Relaxed structures from a DFT study of W on In's site in InAlP2 (P-4m2)

They can include metastable forms and reference structures, such as a clean host or a free molecule. Learned potentials proposed many of the starting structures, and made any amorphous part.

A periodic cell (Al24In23P48W, atomic moments summing to 0.8 μB), relaxed in r2SCAN:
96
Lattice="0 8.0328 11.3876 8.0328 -12.0491 0 8.0328 12.0491 0" pbc="T T T"
In 4.014 -4.016 -0.001
In 12.047 -4.016 -0.001
In 3.975 0.003 0.007
In 8.028 0.005 0.005
In 12.079 0.001 0.01
W 16.051 -0.001 0.006
In 4.014 4.018 0.002
In 8.03 4.04 0.003
In 12.049 4.02 0.002
P 8.033 -10.183 1.466
P 8.03 -6.06 1.542
P 4.015 -2.009 1.549
P 8.031 -2.018 1.544
P 8.025 6.064 1.547
P 8.03 10.179 1.463
P 12.047 -2.011 1.551
P 4.013 2.011 1.552
P 8.031 2.024 1.554
P 12.05 2.012 1.552
P 4.011 6.026 1.552
P 12.045 6.026 1.554
Al 6.023 -6.034 2.845
Al 10.034 -6.033 2.846
Al 6.022 -2.007 2.842
Al 10.037 -2.008 2.844
Al 2 1.99 2.836
Al 6.017 2.014 2.849
Al 10.041 2.013 2.849
Al 14.062 1.989 2.834
Al 6.017 6.038 2.848
Al 10.034 6.039 2.847
Al 6.028 10.059 2.833
Al 10.033 10.063 2.828
P 6.024 -4.019 4.134
P 10.037 -4.019 4.136
P 6.022 0.001 4.141
P 10.037 0 4.14
P 1.998 4.003 4.134
P 6.02 4.029 4.144
P 10.04 4.027 4.142
P 14.065 4.003 4.132
P 6.028 8.049 4.136
P 10.03 8.055 4.131
P 2.014 -0.004 4.156
P 14.048 -0.002 4.154
In 8.029 -4.015 5.692
In 4.024 -0.004 5.708
In 8.03 0.004 5.693
In 12.038 -0.002 5.701
In 4.003 4.025 5.697
In 8.031 4.024 5.696
In 12.056 4.019 5.691
In 4.015 8.039 5.688
In 8.03 8.037 5.692
In 12.045 8.04 5.684
In 8.03 12.049 5.697
In 8.03 16.063 5.694
P 8.031 -6.028 7.234
P 8.031 -2.005 7.236
P 4.014 2.014 7.247
P 8.029 2.012 7.243
P 12.046 2.012 7.245
P 8.028 6.033 7.248
P 12.058 6.035 7.245
P 8.029 10.037 7.249
P 8.029 14.058 7.246
P 3.996 6.04 7.255
P 4 10.035 7.256
P 12.059 10.027 7.258
Al 6.022 2.009 8.543
Al 10.036 2.009 8.54
Al 6.012 6.029 8.541
Al 10.043 6.027 8.538
Al 14.07 6.034 8.549
Al 6.014 10.044 8.542
Al 10.042 10.042 8.544
Al 6.02 14.06 8.542
Al 10.036 14.057 8.542
Al 6.042 -2.012 8.557
Al 10.021 -2.019 8.558
Al 1.983 6.033 8.562
P 6.022 0 9.836
P 10.046 -0.001 9.831
P 2.009 4.014 9.834
P 6.022 4.018 9.833
P 10.041 4.018 9.832
P 14.051 4.021 9.831
P 5.999 8.037 9.839
P 10.058 8.034 9.839
P 6.023 12.052 9.837
P 10.04 12.05 9.838
P 1.856 8.032 9.931
P 14.192 8.035 9.919
In 8.038 -0.046 11.376
In 8.032 3.999 11.384
In 8.031 16.112 11.374

A periodic cell (Al24In23P48W, charge +2, atomic moments summing to 0.8 μB), relaxed in r2SCAN:
96
Lattice="0 8.0328 11.3876 8.0328 -12.0491 0 8.0328 12.0491 0" pbc="T T T"
In 4.03 -4.031 0.001
In 12.027 -4.03 0.001
In 4.03 0.005 0.048
In 8.029 0.01 0.013
In 12.028 0.004 0.05
W 16.054 0.003 0.009
In 4.03 4.033 0.005
In 8.03 4.047 0.002
In 12.035 4.034 0.005
P 8.028 -10.21 1.475
P 8.031 -6.074 1.546
P 4.024 -2.019 1.544
P 8.029 -2.023 1.535
P 12.033 -2.021 1.546
P 8.03 10.208 1.462
P 4.024 2.023 1.552
P 8.031 2.034 1.555
P 12.037 2.025 1.553
P 4.012 6.026 1.558
P 12.045 6.027 1.56
P 8.028 6.08 1.557
Al 6.02 -6.039 2.842
Al 10.037 -6.04 2.844
Al 6.035 -2.008 2.847
Al 10.02 -2.012 2.848
Al 5.978 10.068 2.848
Al 10.079 10.073 2.849
Al 2.046 1.978 2.857
Al 6.03 2.022 2.864
Al 10.028 2.02 2.864
Al 14.011 1.978 2.86
Al 6.014 6.047 2.851
Al 10.039 6.047 2.852
P 6.023 -4.024 4.127
P 10.04 -4.027 4.131
P 6.022 -0.001 4.138
P 10.038 -0.005 4.138
P 1.993 3.996 4.127
P 6.02 4.042 4.145
P 10.039 4.039 4.145
P 14.065 3.998 4.126
P 6.036 8.062 4.133
P 10.025 8.066 4.129
P 2.01 -0.004 4.168
P 14.048 -0.009 4.165
In 8.03 -4.011 5.672
In 4.04 0 5.716
In 8.029 0.019 5.684
In 12.017 0 5.714
In 4.005 4.014 5.693
In 8.03 4.023 5.697
In 12.053 4.013 5.691
In 4.011 8.043 5.682
In 8.032 8.041 5.7
In 12.051 8.046 5.677
In 8.028 12.049 5.716
In 8.028 16.048 5.686
P 8.028 -6.019 7.224
P 8.032 -2.01 7.23
P 8.028 2.009 7.24
P 12.049 2.014 7.25
P 8.027 6.032 7.244
P 12.063 6.045 7.246
P 8.03 14.063 7.248
P 4.009 2.014 7.251
P 3.989 6.041 7.252
P 3.999 10.026 7.268
P 8.031 10.038 7.254
P 12.062 10.023 7.265
Al 6.05 -1.964 8.532
Al 10.012 -1.97 8.537
Al 6.024 2.019 8.534
Al 10.033 2.02 8.53
Al 1.975 5.988 8.532
Al 6.012 6.019 8.534
Al 10.039 6.02 8.532
Al 14.077 5.993 8.527
Al 6.019 10.052 8.547
Al 10.041 10.051 8.547
Al 10.034 14.048 8.541
Al 6.021 14.052 8.538
P 6.008 0.008 9.84
P 10.06 0.009 9.836
P 2.023 4.012 9.838
P 6.021 4.017 9.831
P 10.04 4.018 9.829
P 14.034 4.018 9.835
P 5.992 8.033 9.828
P 10.068 8.033 9.83
P 6.023 12.056 9.839
P 10.039 12.052 9.842
P 1.823 8.03 9.929
P 14.232 8.041 9.918
In 8.035 0.002 11.333
In 8.028 16.062 11.33
In 8.031 3.995 11.377

A periodic cell (Al12In11P24W, charge +3), relaxed in HSE06 with forces of up to 0.15 eV/Å left:
48
Lattice="-4.0164 -8.0328 -5.6938 4.0164 -8.0328 5.6938 -8.0328 4.0164 5.6938" pbc="T T T"
Al -6.114 -6.072 -2.832
P -2.038 -12.008 -1.551
P -2.066 -4.078 -1.576
P -6.062 -4.044 -1.585
P -2.023 -8.051 -1.531
P -6.013 -8.047 -1.543
In -4.041 -12.007 0.005
In -4.024 -8.041 0.034
In -4.061 -4.055 -0.003
W -0.034 -0.001 0.007
In -7.998 -4.023 0.061
P -0.022 -14.22 1.406
P 0.008 -1.862 1.39
P -8.003 -6.047 1.539
P -8.019 -1.987 1.528
P -4.031 -2.039 1.524
P 0.014 -10.054 1.577
P -4.033 -10.049 1.596
P -4.002 -6.034 1.555
P 0.031 -6.017 1.568
Al -6.049 -9.961 2.845
Al -9.972 -5.987 2.837
Al -5.996 -6.006 2.849
Al -1.992 -6.003 2.839
Al -9.989 -2.072 2.836
Al -6.024 -2.025 2.844
Al -2.067 -1.976 2.836
Al -2.009 -10.042 2.858
P -1.942 -8.019 4.125
P -6.029 -4.011 4.143
P -1.975 -3.983 4.101
P -6.013 -0.02 4.148
P -5.978 -8.006 4.162
P -6.243 -12.041 4.295
P 2.182 -8.038 4.26
In -8.016 -7.972 5.616
In -3.998 -4 5.64
In -8.052 -0.07 5.606
In -3.955 -8.015 5.684
In -8.017 -4.02 5.696
In -4.01 -0.012 5.694
In -0.038 -8.023 5.781
P -4.011 -5.991 7.216
P -3.994 -2.028 7.232
P -0.053 -5.972 7.258
Al -5.987 -6.114 8.514
Al -2.066 -6.087 8.54
Al -5.973 -1.924 8.516

A periodic cell (Al12In11P24W, charge +2, net moment 1 μB), relaxed in HSE06 with forces of up to 0.11 eV/Å left:
48
Lattice="-4.0164 -8.0328 -5.6938 4.0164 -8.0328 5.6938 -8.0328 4.0164 5.6938" pbc="T T T"
Al -6.089 -6.059 -2.85
P -2.029 -12.01 -1.556
P -2.058 -4.069 -1.569
P -6.075 -4.04 -1.573
P -6.021 -8.042 -1.549
P -2.012 -8.044 -1.535
In -4.03 -12.018 0.004
In -4.023 -8.042 0.02
In -8.041 -4.024 0.044
In -4.061 -4.042 -0.004
W -0.013 -0.002 0.008
P -0.003 -1.865 1.44
P -0.019 -14.213 1.45
P -8.011 -6.041 1.542
P -4.002 -6.031 1.55
P -8.025 -1.993 1.529
P -4.03 -2.027 1.528
P 0.019 -10.068 1.57
P -4.032 -10.047 1.583
P 0.029 -6.003 1.562
Al -2.007 -10.049 2.849
Al -9.999 -5.99 2.83
Al -6.001 -6.01 2.848
Al -1.991 -6.007 2.841
Al -10.011 -2.06 2.829
Al -6.027 -2.021 2.846
Al -2.048 -1.984 2.832
Al -6.047 -9.993 2.856
P -1.937 -8.028 4.126
P -6.027 -4.013 4.148
P -1.984 -3.989 4.115
P -6.019 -0.013 4.143
P -6.222 -12.04 4.231
P -5.989 -8.013 4.154
P 2.19 -8.04 4.22
In -8.019 -8.009 5.632
In -8.051 -0.03 5.625
In -3.961 -8.022 5.679
In -8.02 -4.02 5.702
In -4.001 -4.004 5.663
In -4.014 -0.007 5.691
In 0.004 -8.021 5.755
P -4.014 -6.01 7.22
P -4.003 -2.015 7.235
P -0.045 -5.987 7.252
Al -5.989 -6.089 8.534
Al -2.056 -6.059 8.549
Al -5.983 -1.951 8.536

A periodic cell (Al12In11P24W, charge +1, net moment 2 μB), relaxed in HSE06:
48
Lattice="-4.0164 -8.0328 -5.6938 4.0164 -8.0328 5.6938 -8.0328 4.0164 5.6938" pbc="T T T"
Al -6.057 -6.052 -2.858
P -2.021 -12.02 -1.56
P -6.021 -8.04 -1.552
P -2.035 -4.051 -1.568
P -6.048 -4.037 -1.57
P -2.011 -8.04 -1.543
In -4.021 -12.033 0.001
In -4.021 -8.042 0.014
In -8.044 -4.022 0.012
In -4.037 -4.032 -0.008
P -0.017 -14.173 1.448
P -0.002 -1.892 1.442
P -8.019 -6.03 1.541
P -4.004 -6.028 1.547
P -8.028 -2.007 1.538
P -4.025 -2.021 1.533
P -4.032 -10.05 1.575
P 0.014 -10.058 1.564
P 0.03 -6.011 1.556
Al -10.022 -5.998 2.825
Al -6.01 -6.018 2.845
Al -1.99 -6.016 2.84
Al -10.032 -2.044 2.825
Al -6.025 -2.017 2.843
Al -2.025 -1.988 2.825
Al -6.047 -10.02 2.866
Al -2.007 -10.045 2.85
P -6.004 -8.02 4.149
P -1.969 -8.027 4.137
P -6.028 -4.016 4.145
P -1.99 -3.997 4.119
P -6.023 -0.011 4.141
P -6.164 -12.048 4.238
P 2.13 -8.032 4.224
In -8.026 -8.031 5.662
In -3.987 -8.031 5.687
In 0.012 -8.024 5.727
W 4.001 -8.031 5.694
In -8.026 -4.02 5.701
In -4.004 -4.007 5.671
In -8.042 -0.003 5.657
In -4.015 -0.001 5.688
P -4.016 -6.017 7.226
P -4.006 -2.009 7.234
P -0.034 -6.001 7.254
Al -5.998 -6.055 8.543
Al -5.988 -1.979 8.546
Al -2.046 -6.039 8.556

A periodic cell (Al12In11P24W, net moment 1 μB), relaxed in HSE06:
48
Lattice="-4.0164 -8.0328 -5.6938 4.0164 -8.0328 5.6938 -8.0328 4.0164 5.6938" pbc="T T T"
Al -6.026 -6.05 -2.881
P -2.013 -12.021 -1.575
P -6.015 -8.04 -1.566
P -2.005 -8.039 -1.559
P -6.016 -4.038 -1.581
P -2.002 -4.038 -1.575
In -4.01 -12.045 -0.01
In -4.012 -8.042 -0.002
In -8.041 -4.02 -0.031
In -4.006 -4.02 -0.023
P -0.006 -14.196 1.437
P 0.003 -1.865 1.436
P 0.017 -10.052 1.548
P -8.015 -6.022 1.526
P -4.003 -6.024 1.534
P 0.034 -6.018 1.547
P -8.024 -2.016 1.533
P -4.017 -2.013 1.53
P -4.023 -10.051 1.559
Al -1.997 -10.045 2.838
Al -10.034 -6.001 2.805
Al -6.011 -6.026 2.837
Al -1.988 -6.026 2.831
Al -10.045 -2.032 2.813
Al -6.019 -2.013 2.833
Al -1.999 -1.995 2.809
Al -6.037 -10.042 2.866
P -6.016 -8.024 4.141
P -1.988 -8.032 4.132
P -6.021 -4.018 4.135
P -1.99 -4.005 4.114
P -6.02 -0.009 4.134
P -6.15 -12.051 4.231
P 2.135 -8.027 4.218
In -8.034 -8.059 5.686
In -4.001 -8.037 5.686
In 0.027 -8.025 5.688
In -8.026 -4.021 5.692
In -4.001 -4.014 5.672
In -8.027 0.03 5.69
In -4.009 -0.001 5.68
P -4.012 -6.023 7.227
P -0.024 -6.014 7.245
P -4.003 -2.01 7.229
Al -6.001 -6.027 8.546
Al -2.031 -6.025 8.557
Al -5.991 -1.997 8.55
W -4.023 -4.012 11.367

A periodic cell (Al12In11P24W, charge -3), relaxed in HSE06:
48
Lattice="-4.0164 -8.0328 -5.6938 4.0164 -8.0328 5.6938 -8.0328 4.0164 5.6938" pbc="T T T"
W -4.004 -8.03 -5.676
Al -5.948 -6.047 -2.855
Al -2.025 -10.021 -2.836
Al -2.024 -6.025 -2.832
P -1.979 -12.065 -1.568
P -6.01 -8.03 -1.509
P -1.986 -8.026 -1.509
P -5.99 -4.025 -1.536
P -1.956 -3.995 -1.546
In -8.108 -3.997 -0.074
In -3.967 -12.082 0.005
In -3.996 -8.05 0.036
In -8.05 -8.01 0.003
In 0.014 -8.035 0.046
In -3.967 -3.988 -0.001
In -0.013 -12.146 0.073
In 0.015 -3.905 0.083
P 0.035 -14.256 1.506
P -8.044 -5.988 1.544
P 0.032 -1.793 1.513
P -3.993 -10.075 1.576
P 0.023 -10.054 1.565
P -4.003 -6.012 1.56
P 0.024 -6.011 1.562
P -8.043 -2.024 1.558
P -3.989 -1.988 1.573
Al -6.041 -6.031 2.843
Al -6.025 -1.99 2.836
Al -1.944 -1.974 2.839
Al -6.044 -10.084 2.866
Al -1.975 -10.046 2.865
Al -1.984 -6.044 2.859
P -6.062 -8.044 4.135
P -6.031 -4.013 4.137
P -1.97 -4.019 4.133
P -6.043 0.018 4.138
P -6.213 -12.051 4.197
P -2.005 -8.042 4.176
P 2.209 -8.033 4.219
In -4.044 -8.054 5.686
In 0.101 -8.027 5.656
In -3.999 -4.022 5.672
P -4.01 -6.031 7.218
P -4.011 -2.01 7.218
P 0.035 -6.044 7.272
Al -2.01 -5.986 8.545
Al -5.982 -5.979 8.572
Al -5.991 -2.059 8.571

A periodic cell (Al12In11P24W, charge -1, net moment 2 μB), relaxed in HSE06:
48
Lattice="-4.0164 -8.0328 -5.6938 4.0164 -8.0328 5.6938 -8.0328 4.0164 5.6938" pbc="T T T"
Al -6.003 -6.046 -2.861
Al -2.019 -10.021 -2.847
Al -2.022 -6.035 -2.845
P -1.998 -12.05 -1.562
P -6.026 -4.029 -1.558
P -1.989 -4.011 -1.553
P -6.022 -8.032 -1.536
P -2.005 -8.031 -1.53
In -8.102 -4.013 -0.057
In -0.008 -12.126 0.043
In -4.014 -8.043 0.017
In 0.004 -8.034 0.02
In -4.005 -4.006 -0.014
In 0.001 -3.93 0.05
P 0.008 -14.228 1.505
P 0.01 -10.056 1.548
P -8.043 -6.006 1.534
P -4.014 -6.018 1.546
P 0.017 -6.01 1.547
P -8.044 -2.023 1.539
P -4.012 -2 1.545
P 0.011 -1.827 1.509
P -4.016 -10.06 1.563
Al -1.995 -10.046 2.848
Al -6.037 -6.031 2.838
Al -1.994 -6.035 2.842
Al -6.032 -1.999 2.832
Al -1.986 -1.985 2.832
Al -6.052 -10.059 2.853
P -6.046 -8.038 4.137
P -6.037 -4.015 4.13
P -1.99 -4.014 4.123
P -6.045 0.006 4.137
P -6.191 -12.055 4.178
P -2.002 -8.038 4.15
P 2.155 -8.031 4.18
In -4.029 -8.047 5.681
In 0.066 -8.031 5.658
W 4.003 -8.029 5.691
In -4.011 -4.016 5.665
In 0.017 -4.03 5.689
In -4.032 0.012 5.684
P -4.02 -6.026 7.212
P 0 -6.035 7.246
P -4.02 -2.01 7.215
Al -6.001 -6.012 8.547
Al -2.029 -6.014 8.536
Al -6.003 -2.021 8.549

A periodic cell (Al12In11P24W, charge -1), relaxed in HSE06:
48
Lattice="-4.0164 -8.0328 -5.6938 4.0164 -8.0328 5.6938 -8.0328 4.0164 5.6938" pbc="T T T"
Al -2.035 -10.03 -2.883
Al -6.004 -6.039 -2.881
Al -2.04 -6.032 -2.879
P -2.005 -12.032 -1.566
P -6.023 -8.039 -1.558
P -2.007 -8.034 -1.555
P -6.026 -4.032 -1.565
P -2.008 -4.031 -1.559
In -4.001 -12.058 -0.005
In -0.002 -12.092 0.021
In -4.016 -8.041 0.001
In -0.003 -8.033 0.012
In -8.069 -4.016 -0.031
In -4.015 -4.01 -0.011
In -0.001 -3.97 0.022
P -0.011 -14.211 1.441
P -0.004 -1.851 1.439
P -8.033 -6.02 1.538
P -4.013 -6.022 1.544
P -8.038 -2.014 1.544
P -4.025 -2.011 1.549
P -4.02 -10.053 1.559
P 0.015 -10.048 1.556
P 0.022 -6.017 1.556
Al -1.998 -10.046 2.845
Al -6.029 -6.029 2.841
Al -1.995 -6.027 2.842
Al -6.034 -2.005 2.843
Al -1.986 -1.997 2.81
Al -6.035 -10.06 2.876
Al 2.022 -10.025 2.875
Al 2.026 -6.039 2.876
P -6.025 -8.029 4.142
P -1.997 -8.034 4.141
P -6.031 -4.019 4.139
P -1.995 -4.007 4.127
P -6.031 0 4.139
P -6.169 -12.045 4.238
P 2.146 -8.03 4.234
In -4.015 -8.038 5.691
In 0.042 -8.032 5.682
W 4.008 -8.032 5.686
In -4.01 -4.014 5.683
In -4.02 0.002 5.686
P -4.016 -6.024 7.236
P -0.017 -6.025 7.249
P -4.01 -2.007 7.238
Al -2.022 -6.002 8.567

A periodic cell (Al12In11P24W, charge -2, net moment 3 μB), relaxed in HSE06:
48
Lattice="-4.0164 -8.0328 -5.6938 4.0164 -8.0328 5.6938 -8.0328 4.0164 5.6938" pbc="T T T"
Al -2.044 -10.028 -2.86
Al -5.975 -6.045 -2.876
Al -2.035 -6.027 -2.855
P -1.989 -12.06 -1.564
P -6.018 -4.023 -1.562
P -1.979 -4.003 -1.551
P -6.023 -8.033 -1.537
P -1.996 -8.031 -1.542
In -8.097 -4.006 -0.052
In -4.004 -8.041 -0.001
In -0.004 -8.033 0.023
In -4 -4.005 -0.02
In -0.011 -12.165 0.077
In -0.009 -3.897 0.088
P 0.021 -14.277 1.51
P -4.014 -10.054 1.548
P 0.006 -10.056 1.538
P -8.05 -6.006 1.535
P -4.018 -6.02 1.544
P 0.011 -6.012 1.547
P -8.045 -2.014 1.54
P 0.001 -1.777 1.511
P -4.013 -2.005 1.552
Al -1.995 -10.043 2.845
Al -6.043 -6.032 2.84
Al -1.999 -6.047 2.847
Al -6.035 -1.99 2.839
Al -1.97 -1.986 2.819
Al -6.044 -10.06 2.853
Al 2.015 -10.022 2.865
Al 2.021 -6.051 2.867
P -6.06 -8.039 4.138
P -6.037 -4.013 4.134
P -1.995 -4.024 4.123
P -6.054 0.012 4.149
P -6.132 -12.046 4.156
P -2.007 -8.043 4.161
P 2.106 -8.037 4.169
In -4.039 -8.039 5.68
In 0.078 -8.035 5.673
In -4.007 -4.023 5.671
In 0.022 -4.034 5.682
In -4.03 0.01 5.686
P -4.024 -6.025 7.225
P 0.01 -6.034 7.246
P -4.023 -2.015 7.219
Al -2.018 -6.007 8.542
W -4.024 -4.01 11.341

A periodic cell (Al12In11P24W, charge -2, net moment 1 μB), relaxed in HSE06:
48
Lattice="-4.0164 -8.0328 -5.6938 4.0164 -8.0328 5.6938 -8.0328 4.0164 5.6938" pbc="T T T"
Al -2.045 -10.028 -2.862
Al -5.979 -6.043 -2.871
Al -2.045 -6.028 -2.858
P -1.997 -12.054 -1.574
P -6.021 -4.026 -1.557
P -1.992 -4.007 -1.56
P -6.023 -8.036 -1.54
P -2.007 -8.03 -1.536
In -8.1 -4.008 -0.051
In -0.012 -12.124 0.041
In -4.015 -8.046 0.013
In -0.002 -8.034 0.022
In -4.003 -4 -0.014
In -0.002 -3.936 0.047
P 0.004 -14.238 1.472
P -8.049 -6.007 1.54
P -4.016 -6.017 1.545
P -8.051 -2.017 1.549
P 0.006 -1.82 1.473
P -4.015 -10.066 1.56
P 0.013 -10.051 1.551
P 0.017 -6.014 1.552
P -4.01 -2.001 1.555
Al -1.993 -10.047 2.845
Al -6.041 -6.031 2.836
Al -1.995 -6.035 2.842
Al -6.035 -1.997 2.833
Al -1.967 -1.987 2.819
Al -6.048 -10.077 2.863
P -6.048 -8.04 4.129
P -2.007 -8.038 4.145
P -6.035 -4.016 4.132
P -1.989 -4.015 4.125
P -6.045 0.01 4.13
P -6.194 -12.049 4.206
P 2.17 -8.034 4.217
In -4.032 -8.048 5.68
In 0.065 -8.03 5.662
In -4.01 -4.018 5.674
In 0.026 -4.038 5.687
In -4.035 0.015 5.683
P -4.018 -6.033 7.216
P -4.018 -2.004 7.217
P 0.007 -6.033 7.254
Al -2.022 -5.991 8.548
Al -6.002 -5.99 8.562
Al -6.005 -2.046 8.565
W -4.018 -4.015 11.383

A periodic cell (Al12In11P24W, net moment 3 μB), relaxed in HSE06:
48
Lattice="-4.0164 -8.0328 -5.6938 4.0164 -8.0328 5.6938 -8.0328 4.0164 5.6938" pbc="T T T"
Al -1.999 -10.02 -2.834
Al -6.03 -6.042 -2.84
Al -2.001 -6.041 -2.833
P -2.001 -12.051 -1.556
P -2.015 -4.018 -1.55
P -6.025 -8.031 -1.53
P -2.005 -8.032 -1.52
P -6.059 -4.027 -1.545
In -4.002 -12.054 0
In 0.005 -12.118 0.007
In -4.018 -8.04 0.024
In 0.009 -8.034 0.02
In -8.118 -4.015 -0.025
In -4.03 -4.012 -0.003
In -0.007 -3.942 0.008
W -0.017 0.006 0.011
P 0.005 -14.192 1.537
P 0.01 -10.076 1.543
P -8.041 -6.014 1.539
P 0.017 -5.992 1.54
P -8.042 -2.012 1.534
P -4.015 -2.002 1.545
P 0.01 -1.863 1.53
P -4.015 -10.058 1.565
P -4.012 -6.019 1.552
Al -1.997 -10.052 2.849
Al -6.05 -10.046 2.837
Al -6.03 -6.026 2.842
Al -1.991 -6.025 2.842
Al -6.033 -2.004 2.836
Al -2.007 -1.985 2.848
P -6.028 -8.04 4.136
P -1.963 -8.037 4.142
P 2.153 -8.039 4.147
P -6.035 -4.014 4.135
P -1.985 -4.01 4.126
P -6.043 0.008 4.134
P -6.191 -12.055 4.159
In -3.999 -8.044 5.668
In 0.078 -8.033 5.678
In -4.008 -4.013 5.66
In -4.035 0.012 5.685
P -4.019 -6.027 7.2
P -0.001 -6.03 7.242
P -4.017 -2.008 7.21
Al -6 -6.039 8.526
Al -2.034 -6.025 8.519
Al -5.999 -2.004 8.529

A periodic cell (Al12In11P24W, charge +3), relaxed in DD-RSH-CAM:
48
Lattice="-4.0164 -8.0328 -5.6938 4.0164 -8.0328 5.6938 -8.0328 4.0164 5.6938" pbc="T T T"
Al -6.116 -6.068 -2.83
P -2.035 -12.01 -1.559
P -6.015 -8.048 -1.555
P -2.069 -4.076 -1.582
P -6.062 -4.04 -1.589
P -2.023 -8.05 -1.534
In -4.037 -12.009 0.005
In -4.028 -8.041 0.035
In -4.063 -4.053 -0.002
W -0.024 -0.003 0.008
In -7.998 -4.026 0.062
P -0.023 -14.217 1.411
P 0.008 -1.868 1.395
P -8.006 -6.05 1.547
P -8.022 -1.987 1.533
P -4.032 -2.037 1.531
P -4.031 -10.052 1.602
P 0.013 -10.05 1.583
P -3.999 -6.032 1.562
P 0.029 -6.019 1.573
Al -6.047 -9.958 2.844
Al -9.972 -5.987 2.841
Al -5.996 -6.005 2.847
Al -1.991 -6.002 2.839
Al -9.989 -2.072 2.839
Al -6.026 -2.027 2.842
Al -2.068 -1.98 2.837
Al -2.009 -10.043 2.858
P -1.942 -8.019 4.114
P -6.025 -4.012 4.137
P -1.975 -3.985 4.099
P -6.013 -0.021 4.137
P -5.98 -8.004 4.155
P -6.236 -12.039 4.286
P 2.184 -8.039 4.258
In -8.017 -7.968 5.619
In -3.998 -3.996 5.645
In -8.053 -0.073 5.604
In -3.953 -8.017 5.682
In -8.013 -4.02 5.695
In -4.011 -0.01 5.691
In -0.041 -8.022 5.778
P -4.013 -5.995 7.221
P -3.996 -2.021 7.242
P -0.053 -5.973 7.264
Al -5.989 -6.114 8.512
Al -2.066 -6.087 8.539
Al -5.978 -1.926 8.515

A periodic cell (Al12In11P24W, charge +2, net moment 1 μB), relaxed in DD-RSH-CAM with forces of up to 0.16 eV/Å left:
48
Lattice="-4.0164 -8.0328 -5.6938 4.0164 -8.0328 5.6938 -8.0328 4.0164 5.6938" pbc="T T T"
Al -6.089 -6.06 -2.852
P -2.029 -12.008 -1.562
P -6.02 -8.042 -1.556
P -2.059 -4.071 -1.576
P -6.077 -4.042 -1.58
P -2.013 -8.044 -1.541
In -4.029 -12.018 0.004
In -4.023 -8.043 0.021
In -8.047 -4.024 0.04
In -4.061 -4.042 -0.004
W -0.015 -0.002 0.007
P -0.003 -1.857 1.443
P -0.02 -14.222 1.453
P -8.01 -6.04 1.546
P -8.024 -1.994 1.534
P -4.032 -2.026 1.533
P 0.02 -10.07 1.577
P -4.033 -10.048 1.592
P -4.001 -6.031 1.556
P 0.03 -6.002 1.568
Al -9.999 -5.989 2.827
Al -6.001 -6.01 2.849
Al -1.99 -6.006 2.842
Al -10.012 -2.061 2.827
Al -6.028 -2.021 2.846
Al -2.047 -1.983 2.829
Al -6.048 -9.994 2.861
Al -2.007 -10.05 2.85
P -5.988 -8.011 4.15
P -1.934 -8.028 4.12
P -6.028 -4.013 4.142
P -1.982 -3.988 4.107
P -6.02 -0.014 4.139
P -6.233 -12.039 4.227
P 2.199 -8.04 4.215
In -8.019 -8.014 5.636
In -8.052 -0.024 5.627
In -3.959 -8.021 5.679
In -8.021 -4.021 5.703
In -4 -4.004 5.661
In -4.014 -0.007 5.691
In 0.012 -8.02 5.752
P -4.014 -6.009 7.227
P -4.002 -2.016 7.242
P -0.048 -5.987 7.258
Al -5.988 -6.088 8.537
Al -5.982 -1.951 8.54
Al -2.058 -6.058 8.553

A periodic cell (Al12In11P24W, charge +1, net moment 2 μB), relaxed in DD-RSH-CAM:
48
Lattice="-4.0164 -8.0328 -5.6938 4.0164 -8.0328 5.6938 -8.0328 4.0164 5.6938" pbc="T T T"
Al -6.057 -6.053 -2.86
P -2.021 -12.018 -1.567
P -6.021 -8.04 -1.559
P -2.036 -4.052 -1.575
P -6.049 -4.038 -1.577
P -2.012 -8.04 -1.549
In -4.021 -12.034 0.001
In -4.021 -8.043 0.015
In 0.006 -8.037 0.008
In -8.047 -4.023 0.011
In -4.037 -4.032 -0.008
P -0.002 -1.889 1.444
P -0.018 -14.177 1.45
P -8.018 -6.03 1.546
P -8.028 -2.008 1.543
P -4.026 -2.021 1.538
P -4.033 -10.051 1.583
P 0.014 -10.059 1.571
P -4.004 -6.028 1.553
P 0.032 -6.01 1.562
Al -10.023 -5.997 2.823
Al -6.009 -6.018 2.846
Al -1.99 -6.015 2.84
Al -10.034 -2.045 2.823
Al -6.025 -2.017 2.844
Al -2.024 -1.987 2.823
Al -6.048 -10.022 2.869
Al -2.007 -10.045 2.851
P -6.004 -8.019 4.144
P -1.967 -8.027 4.131
P -6.028 -4.016 4.139
P -1.988 -3.995 4.112
P -6.023 -0.011 4.135
P -6.169 -12.048 4.235
P 2.134 -8.032 4.221
In -8.026 -8.033 5.662
In -3.985 -8.031 5.687
In 0.015 -8.023 5.726
W 4 -8.031 5.694
In -4.003 -4.007 5.67
In -8.043 -0.001 5.657
In -4.014 -0.002 5.688
P -4.016 -6.016 7.232
P -4.005 -2.009 7.24
P -0.037 -6.001 7.261
Al -5.997 -6.054 8.546
Al -5.987 -1.98 8.549
Al -2.048 -6.038 8.559
